Calculated properties

With HSE06, we obtain for an O vacancy with added 2 H near the interface of amorphous SiO2 on amorphous InGaZnO4 (model 2) (3.2 Å into the amorphous InGaZnO4 from interface 1) (remark: one site in one model; a nearby site is lower; a lower state of another sort isn't counted; a lower structure may be missing; the passivant doesn't stay bonded at the defect; the defect moves or rebonds away from this site; an unsure charge correction; its depth differs with its charge; not checked against measurements) a defect passivation energy, H2 molecule reference, mid-gap Fermi level of amorphous InGaZnO4 (negative = energy released) of -4.52 eV.